First-principles data

crystal  space group  method  result
B4AsP3  P3m1  r2SCAN+rVV10  volumetric mass density 3.62 g/cm^3; decomposition energy ΔEd (compound minus competing phases) 32 meV per atom; E_coh 5.23 eV atom⁻¹
MgCdPN3  Pna21  r2SCAN meta-GGA  net spin moment 0.00 μB/atom
HfRaN2  R-3m  r2SCAN+rVV10  formation energy -1.25 eV atom⁻¹
TiAg2Cs2Te4  P42/mcm  r2SCAN+rVV10  volumetric mass density 5.46 g/cm^3; E_coh 3.40 eV atom⁻¹